Simulation summary

When the reaction CH2C(C)O* + O* → CHC(C)O* + OH* on Mo(111) is calculated with harmonic transition-state theory on rev-vdW-DF2 (remark: this method missed its lab check on barriers; the barrier may be too low, as DFT didn't follow the whole path), the log10 k_fwd (s⁻¹ per site, unit coverages) at 200 °C is 0.4, the log10 k_fwd (s⁻¹ per site, unit coverages) at 300 °C is 2.5, the log10 k_fwd (s⁻¹ per site, unit coverages) at 400 °C is 4.0 and the base-10 logarithm of the per-site reverse rate constant in s⁻¹ at 300 °C and unit coverages is 6.3. When the reaction CH3C(O)NCH2* + O* → CH3C(O)NCH* + OH* on the Ni(111) surface is calculated with harmonic transition-state theory on rev-vdW-DF2 (remark: this method missed its lab check on barriers), the log10 k_fwd (s⁻¹ per site, unit coverages) at 200 °C is 0.0, the log10 k_fwd (s⁻¹ per site, unit coverages) at 300 °C is 2.4, the log10 k_fwd (s⁻¹ per site, unit coverages) at 400 °C is 4.0 and the base-10 logarithm of the per-site reverse rate constant in s⁻¹ at 300 °C and unit coverages is 4.1. When the reaction AlCpI2* → AlI2* + (Cp)* on Al-terminated γ-TiAl(110) is calculated with harmonic transition-state theory on rev-vdW-DF2 (remark: this method missed its lab check on barriers; no saddle was found on the path), the 200 °C forward rate constant, log10(k/s⁻¹) is 5.7, the 300 °C forward rate constant, log10(k/s⁻¹) is 7.2, the 400 °C forward rate constant, log10(k/s⁻¹) is 8.3, the base-10 logarithm of the per-site reverse rate constant in s⁻¹ at 300 °C and unit coverages is 4.8 and the log10 of the reaction probability per gas-surface collision at 300 °C is 0.0. We ran harmonic transition-state theory on RPBE//rev-vdW-DF2 on the reaction Ti(NH3)CpCl3* → Ti(HCl)(NH2)CpCl2* on N/Ti-terminated TiN(100) (remark: probably too high; only an estimate, as no saddle converged) and found that its 200 °C forward rate constant, log10(k/s⁻¹) is -9.5, its 300 °C forward rate constant, log10(k/s⁻¹) is -5.1, its 400 °C forward rate constant, log10(k/s⁻¹) is -2.0 and its log10 of the reverse rate constant in s⁻¹ at 300 °C is 4.8. We ran harmonic transition-state theory on RPBE//rev-vdW-DF2 on the reaction cyclo[CH(SiI)CHCHCHCH]* → cyclo[CH(Si)CHCHCHCH]* + I* on Si-terminated hexagonal MoSi2(10-11) and found that its 200 °C forward rate constant, log10(k/s⁻¹) is 7.4, its 300 °C forward rate constant, log10(k/s⁻¹) is 8.3 and its 400 °C forward rate constant, log10(k/s⁻¹) is 8.9. We ran harmonic transition-state theory on optB88-vdW//rev-vdW-DF2 on the reaction CH2CHCHC* → CHCHCHC* + H* on Si-terminated NbSi2(10-12) (remark: the same calculation in rev-vdW-DF2 missed its lab check on barriers) and found that its 200 °C forward rate constant, log10(k/s⁻¹) is 6.3, its 300 °C forward rate constant, log10(k/s⁻¹) is 7.5, its 400 °C forward rate constant, log10(k/s⁻¹) is 8.4 and its base-10 logarithm of the per-site reverse rate constant in s⁻¹ at 300 °C and unit coverages is 3.4. When the reaction Ti(N(CH3)2)2Cl2* → Ti(N(CH3)2)2Cl* + Cl* on Al-terminated Al3Ti(110) is calculated with harmonic transition-state theory on rev-vdW-DF2 (remark: this method missed its lab check on barriers), the 200 °C forward rate constant, log10(k/s⁻¹) is 7.7, the 300 °C forward rate constant, log10(k/s⁻¹) is 8.7, the 400 °C forward rate constant, log10(k/s⁻¹) is 9.4, the base-10 logarithm of the per-site reverse rate constant in s⁻¹ at 300 °C and unit coverages is 8.1 and the log10 of the reaction probability per gas-surface collision at 300 °C is 0.0. We ran harmonic transition-state theory on optB88-vdW//rev-vdW-DF2 on splitting of chemisorbed CH3CH(CH3)OH into adsorbed CH3CH(CH3)O and a hydrogen adatom on Si-terminated C54-type TiSi2(111) (remark: the same calculation in rev-vdW-DF2 missed its lab check on barriers) and found that its 200 °C forward rate constant, log10(k/s⁻¹) is 9.6, its 300 °C forward rate constant, log10(k/s⁻¹) is 10.1, its 400 °C forward rate constant, log10(k/s⁻¹) is 10.4, its base-10 logarithm of the per-site reverse rate constant in s⁻¹ at 300 °C and unit coverages is 2.3 and its log10 of the reaction probability per gas-surface collision at 300 °C is -1.2. We ran harmonic transition-state theory on rev-vdW-DF2 on the reaction CH4* → CH3* + H* on Ir(111) (remark: this method missed its lab check on barriers) and found that its 200 °C forward rate constant, log10(k/s⁻¹) is 5.7, its 300 °C forward rate constant, log10(k/s⁻¹) is 6.6, its 400 °C forward rate constant, log10(k/s⁻¹) is 7.2, its base-10 logarithm of the per-site reverse rate constant in s⁻¹ at 300 °C and unit coverages is 6.8 and its log10 of the reaction probability per gas-surface collision at 300 °C is -4.9. We ran harmonic transition-state theory on rev-vdW-DF2 on the reaction Rh(CH2CHCH2)3* + H* → Rh(CH2CHCH2)2* + CH3CHCH2* on the Rh(111) surface (remark: this method missed its lab check on barriers; only an estimate, as no saddle converged) and found that its log10 k_fwd (s⁻¹ per site, unit coverages) at 200 °C is 8.3, its log10 k_fwd (s⁻¹ per site, unit coverages) at 300 °C is 9.1, its log10 k_fwd (s⁻¹ per site, unit coverages) at 400 °C is 9.6 and its base-10 logarithm of the per-site reverse rate constant in s⁻¹ at 300 °C and unit coverages is -9.6. We ran harmonic transition-state theory on rev-vdW-DF2 on the reaction Ru(Me-amd)2* + H* → Ru(Me-amd)* + HMe-amd* on Ru/Si-terminated CsCl-type RuSi(110) (HMe-amd: N,N'-dimethylacetamidine, Me-amd: N,N'-dimethylacetamidinate) (remark: this method missed its lab check on barriers; the barrier may be far too high, as the path may not begin at the reactant's lowest pose; DFT didn't follow the whole path) and found that its log10 k_fwd (s⁻¹ per site, unit coverages) at 200 °C is -9.5, its log10 k_fwd (s⁻¹ per site, unit coverages) at 300 °C is -5.7, its log10 k_fwd (s⁻¹ per site, unit coverages) at 400 °C is -3.0 and its base-10 logarithm of the per-site reverse rate constant in s⁻¹ at 300 °C and unit coverages is 1.6. We ran harmonic transition-state theory on optB88-vdW//rev-vdW-DF2 on the bond-breaking step that turns adsorbed CH3CO into adsorbed CH3C plus oxygen adatom on Co/Si-terminated CoSi2(110) (remark: the same calculation in rev-vdW-DF2 missed its lab check on barriers) and found that its 200 °C forward rate constant, log10(k/s⁻¹) is 7.0, its 300 °C forward rate constant, log10(k/s⁻¹) is 7.9, its 400 °C forward rate constant, log10(k/s⁻¹) is 8.6 and its base-10 logarithm of the per-site reverse rate constant in s⁻¹ at 300 °C and unit coverages is -2.5. When the elementary step SiH2OCH(CH2N(CH3)2)(CH3)* → SiH2* + dmap* over Ni-terminated δ-Ni2Si(100) in the b < a < c setting (dmap: 1-dimethylamino-2-propoxide) is calculated with harmonic transition-state theory on r²SCAN+rVV10//rev-vdW-DF2 (remark: the same calculation in rev-vdW-DF2 missed its lab check on barriers; a much lower path may exist), the 200 °C forward rate constant, log10(k/s⁻¹) is 0.9, the 300 °C forward rate constant, log10(k/s⁻¹) is 3.0, the 400 °C forward rate constant, log10(k/s⁻¹) is 4.5 and the base-10 logarithm of the per-site reverse rate constant in s⁻¹ at 300 °C and unit coverages is 5.9. We ran harmonic transition-state theory on RPBE//rev-vdW-DF2 on the conversion of Ni(CH3N(CH3)CHCH(CH3)O) to Ni plus CH3N(CH3)CHCH(CH3)O (all adsorbed) on a NiSi2(111) slab terminated by Si atoms and found that its 200 °C forward rate constant, log10(k/s⁻¹) is 9.8, its 300 °C forward rate constant, log10(k/s⁻¹) is 10.6, its 400 °C forward rate constant, log10(k/s⁻¹) is 11.1 and its base-10 logarithm of the per-site reverse rate constant in s⁻¹ at 300 °C and unit coverages is 10.4. When H transfer from adsorbed cyclo[CH2CH2CHCHCH] to the Ru(0001) surface to form adsorbed cyclopentadiene is calculated with harmonic transition-state theory on RPBE//rev-vdW-DF2, the 200 °C forward rate constant, log10(k/s⁻¹) is 10.0, the 300 °C forward rate constant, log10(k/s⁻¹) is 10.6, the 400 °C forward rate constant, log10(k/s⁻¹) is 11.0 and the base-10 logarithm of the per-site reverse rate constant in s⁻¹ at 300 °C and unit coverages is 6.5. When the bond-breaking step that turns adsorbed IrF2 into adsorbed IrF plus fluorine adatom on Al/Ir-terminated IrAl(110) is calculated with harmonic transition-state theory on optB88-vdW//rev-vdW-DF2 (remark: the same calculation in rev-vdW-DF2 missed its lab check on barriers; the surface itself rearranges), the 200 °C forward rate constant, log10(k/s⁻¹) is 8.8, the 300 °C forward rate constant, log10(k/s⁻¹) is 9.5, the 400 °C forward rate constant, log10(k/s⁻¹) is 10.1 and the base-10 logarithm of the per-site reverse rate constant in s⁻¹ at 300 °C and unit coverages is 4.0. When the bond scission of adsorbed Ta(CH3)I4 that gives TaI4* and CH3* on the Al-terminated (110) surface of Al3Ta is calculated with harmonic transition-state theory on r²SCAN+rVV10//rev-vdW-DF2 (remark: the same calculation in rev-vdW-DF2 missed its lab check on barriers), the 200 °C forward rate constant, log10(k/s⁻¹) is 7.3, the 300 °C forward rate constant, log10(k/s⁻¹) is 8.2, the 400 °C forward rate constant, log10(k/s⁻¹) is 8.9 and the base-10 logarithm of the per-site reverse rate constant in s⁻¹ at 300 °C and unit coverages is -0.2. When the conversion of the adsorbed aluminum complex Al(acac)I2 to AlI2* and acac* on NiAl(110) terminated by a plane of aluminum and nickel atoms (acac: acetylacetonate) is calculated with harmonic transition-state theory on RPBE//rev-vdW-DF2 (remark: the path may rise further; only an estimate, as no saddle converged; further bonds break past the saddle; the reactant is unbound in this method, so this means little), the 200 °C forward rate constant, log10(k/s⁻¹) is 8.4, the 300 °C forward rate constant, log10(k/s⁻¹) is 9.2 and the 400 °C forward rate constant, log10(k/s⁻¹) is 9.8. We ran harmonic transition-state theory on optB88-vdW//rev-vdW-DF2 on the surface reaction Si3H8_ads → SiH3SiH2_ads + SiH3_ads at the Ni/Si-terminated (111) surface of NiSi (remark: the same calculation in rev-vdW-DF2 missed its lab check on barriers) and found that its 200 °C forward rate constant, log10(k/s⁻¹) is 3.1, its 300 °C forward rate constant, log10(k/s⁻¹) is 4.5, its 400 °C forward rate constant, log10(k/s⁻¹) is 5.4, its base-10 logarithm of the per-site reverse rate constant in s⁻¹ at 300 °C and unit coverages is -7.8 and its log10 of the reaction probability per gas-surface collision at 300 °C is -6.5. We ran harmonic transition-state theory on RPBE//rev-vdW-DF2 on the bond-breaking step that turns adsorbed Rh(CH2CHCH2)(CO)2 into adsorbed Rh(CH2CHCH)(CO)2 plus hydrogen adatom on Al/Rh-terminated RhAl(110) and found that its 200 °C forward rate constant, log10(k/s⁻¹) is 0.4, its 300 °C forward rate constant, log10(k/s⁻¹) is 2.7, its 400 °C forward rate constant, log10(k/s⁻¹) is 4.2, its base-10 logarithm of the per-site reverse rate constant in s⁻¹ at 300 °C and unit coverages is 3.7 and its log10 of the reaction probability per gas-surface collision at 300 °C is -3.6. When the reaction Al(N(CH3)2)* → Al* + N(CH3)2* on Al/Co-terminated CoAl(110) is calculated with harmonic transition-state theory on RPBE//rev-vdW-DF2, the 200 °C forward rate constant, log10(k/s⁻¹) is -7.2, the 300 °C forward rate constant, log10(k/s⁻¹) is -4.0, the 400 °C forward rate constant, log10(k/s⁻¹) is -1.7 and the base-10 logarithm of the per-site reverse rate constant in s⁻¹ at 300 °C and unit coverages is 9.0. We ran harmonic transition-state theory on RPBE//rev-vdW-DF2 on the elementary step CH2C(O)CHCC* + * → CCCHCO* + CH2* on Co(0001) and found that its 200 °C forward rate constant, log10(k/s⁻¹) is 6.0, its 300 °C forward rate constant, log10(k/s⁻¹) is 7.3, its 400 °C forward rate constant, log10(k/s⁻¹) is 8.2 and its base-10 logarithm of the per-site reverse rate constant in s⁻¹ at 300 °C and unit coverages is 9.7. When Mo(NH2)I*-to-Mo(HI)(NH)* conversion on Mo/N-terminated beta-Mo2N(001) is calculated with harmonic transition-state theory on optB88-vdW//rev-vdW-DF2 (remark: the same calculation in rev-vdW-DF2 missed its lab check on barriers; the program warned about an electronic state; a lower path, on which other bonds change too, may exist; the barrier may be too low, as DFT didn't follow the whole path), the 200 °C forward rate constant, log10(k/s⁻¹) is -20.2, the 300 °C forward rate constant, log10(k/s⁻¹) is -14.4 and the 400 °C forward rate constant, log10(k/s⁻¹) is -10.2. We ran harmonic transition-state theory on RPBE//rev-vdW-DF2 on the surface reaction CH3N(CH3)CH2CHCH2_ads → N(CH3)2_ads + CH2CHCH2_ads at the Al-terminated (001) surface of θ-CuAl2 and found that its 200 °C forward rate constant, log10(k/s⁻¹) is 6.0, its 300 °C forward rate constant, log10(k/s⁻¹) is 7.4, its 400 °C forward rate constant, log10(k/s⁻¹) is 8.4, its base-10 logarithm of the per-site reverse rate constant in s⁻¹ at 300 °C and unit coverages is 0.5 and its log10 of the reaction probability per gas-surface collision at 300 °C is -6.0. When the reaction Al(CH3CH(CH2)CH3)3Cl* → Al(CH3CH(CH2)CH3)3* + Cl* on Al/Sc-terminated Al3Sc(111) is calculated with harmonic transition-state theory on RPBE//rev-vdW-DF2 (remark: only an estimate, as no saddle converged), the 200 °C forward rate constant, log10(k/s⁻¹) is 9.8, the 300 °C forward rate constant, log10(k/s⁻¹) is 10.3, the 400 °C forward rate constant, log10(k/s⁻¹) is 10.7 and the base-10 logarithm of the per-site reverse rate constant in s⁻¹ at 300 °C and unit coverages is 8.4. When the bond-breaking step that turns adsorbed HfCl2 into adsorbed HfCl plus chlorine adatom on Hf/N-terminated HfN(100) is calculated with harmonic transition-state theory on RPBE//rev-vdW-DF2, the 200 °C forward rate constant, log10(k/s⁻¹) is -0.5, the 300 °C forward rate constant, log10(k/s⁻¹) is 1.9 and the 400 °C forward rate constant, log10(k/s⁻¹) is 3.5. When SiHF* → SiH* + F* on the Si-terminated Mo5Si3(110) surface is calculated with harmonic transition-state theory on rev-vdW-DF2 (remark: this method missed its lab check on barriers), the 200 °C forward rate constant, log10(k/s⁻¹) is 3.8, the 300 °C forward rate constant, log10(k/s⁻¹) is 5.3, the 400 °C forward rate constant, log10(k/s⁻¹) is 6.3 and the base-10 logarithm of the per-site reverse rate constant in s⁻¹ at 300 °C and unit coverages is 8.0. We ran harmonic transition-state theory on r²SCAN+rVV10//rev-vdW-DF2 on the surface reaction Ta(HF)(NH)F* → Ta(NH)F* + HF* on the N termination of ε-phase TaN(10-11) (remark: the same calculation in rev-vdW-DF2 missed its lab check on barriers; freeing the products takes more than this barrier; a reactant or product has no intact minimum) and found that its 200 °C forward rate constant, log10(k/s⁻¹) is 7.5, its 300 °C forward rate constant, log10(k/s⁻¹) is 8.5 and its 400 °C forward rate constant, log10(k/s⁻¹) is 9.3. When the reaction Rh(CH2CHCH2)(CO)2* → Rh(CH2CCH2)(CO)2* + H* on Si-terminated MnP-type RhSi(011) (axes b < a < c) is calculated with harmonic transition-state theory on r²SCAN+rVV10//rev-vdW-DF2 (remark: the same calculation in rev-vdW-DF2 missed its lab check on barriers; the barrier may be too low, as DFT didn't follow the whole path), the 200 °C forward rate constant, log10(k/s⁻¹) is -5.7, the 300 °C forward rate constant, log10(k/s⁻¹) is -2.3, the 400 °C forward rate constant, log10(k/s⁻¹) is 0.2, the base-10 logarithm of the per-site reverse rate constant in s⁻¹ at 300 °C and unit coverages is -4.9 and the log10 of the reaction probability per gas-surface collision at 300 °C is 0.0. We ran harmonic transition-state theory on optB88-vdW//rev-vdW-DF2 on SiCl3(a) → SiCl2(a) + Cl(a) on the W(110) facet (remark: the same calculation in rev-vdW-DF2 missed its lab check on barriers) and found that its 200 °C forward rate constant, log10(k/s⁻¹) is 11.4, its 300 °C forward rate constant, log10(k/s⁻¹) is 11.6, its 400 °C forward rate constant, log10(k/s⁻¹) is 11.7 and its base-10 logarithm of the per-site reverse rate constant in s⁻¹ at 300 °C and unit coverages is 5.4. When the reaction CpH* → (Cp)* + H* on Si-terminated ZrSi2(021) (axes c < a < b) is calculated with harmonic transition-state theory on r²SCAN+rVV10//rev-vdW-DF2 (remark: the same calculation in rev-vdW-DF2 missed its lab check on barriers), the 200 °C forward rate constant, log10(k/s⁻¹) is 3.3, the 300 °C forward rate constant, log10(k/s⁻¹) is 5.2, the 400 °C forward rate constant, log10(k/s⁻¹) is 6.5, the base-10 logarithm of the per-site reverse rate constant in s⁻¹ at 300 °C and unit coverages is 3.5 and the log10 of the reaction probability per gas-surface collision at 300 °C is 0.0. We ran harmonic transition-state theory on r²SCAN+rVV10//rev-vdW-DF2 on the reaction HfCl4* → HfCl3* + Cl* on Si-terminated HfSi(210) (axes b < c < a) (remark: the same calculation in rev-vdW-DF2 missed its lab check on barriers) and found that its 200 °C forward rate constant, log10(k/s⁻¹) is 8.2, its 300 °C forward rate constant, log10(k/s⁻¹) is 9.0, its 400 °C forward rate constant, log10(k/s⁻¹) is 9.5, its base-10 logarithm of the per-site reverse rate constant in s⁻¹ at 300 °C and unit coverages is 8.5 and its log10 of the reaction probability per gas-surface collision at 300 °C is 0.0.